Calculated properties

Cs4CaU3O12 (Im-3m) | HSE06 | theoretical SOC-corrected band gap 2.92 eV
RbLiSiAs2 (C2/m) | r²SCAN+rVV10 | E(VB) − E(VB−1) 0.50 eV